Simulation summary

Calculations on a sheet of Mo3Se2S4 [P1] (2 layers) with LDA (remark: doubtful) yield a valence band maximum below the vacuum level of 5.45 eV.

With PBEsol, we obtain for the (100) surface of HfO2 [Pca21] (7.8 Å film) (remark: doubtful: the cells may differ in a second way, such as a distortion that only some of them made, so their differences needn't come from the stated change) a valence band maximum below the vacuum level of 7.23 eV.

As measured, CsCl (Pm-3m) has an ionisation energy of 7.71 eV (photoelectric threshold). Calculations on a B2 cesium chloride(110) slab (11.5 Å thick layer) with PBE yield a valence band maximum below the vacuum level of 5.06 eV.

Calculations on an AlBN2(11-20) slab [P3m1, trigonal] (8.6 Å thick layer) with r²SCAN yield a valence band maximum below the vacuum level of 5.28 eV.